Calculated properties

According to r2SCAN+rVV10, Ni(111) on Al-ended Nb2AlC(0001) (211 MAX structure) has an equilibrium interfacial distance d_0 of 2.02 Å.

According to r2SCAN+rVV10, Pt3Sn(111) on zircon-structured HfSiO4(100) has an equilibrium interfacial distance d_0 of 2.03 Å.

At the r2SCAN+rVV10 level, CuPd(110) on PtSi(210) (MnP structure) shows an equilibrium interfacial distance d_0 of 1.52 Å.

According to r2SCAN+rVV10, Cr(110) on SiO2(111) (α-cristobalite type) has an equilibrium interfacial distance d_0 of 1.34 Å.

According to r2SCAN+rVV10, Ru(0001) on SiO2(101) (α-cristobalite type) has an equilibrium interfacial distance d_0 of 2.27 Å.

According to r2SCAN+rVV10, TiAl(101) on ZrO2(101) (tetragonal zirconia structure) has an equilibrium interfacial distance d_0 of 1.20 Å.

At the r2SCAN+rVV10 level, Pt3Sn(111) on SiO2(001) (α-cristobalite type) shows an equilibrium interfacial distance d_0 of 1.22 Å.

At the r2SCAN+rVV10 level, Ce(111) on PtCoO2(11−20) (delafossite structure) shows an equilibrium interfacial distance d_0 of 1.51 Å.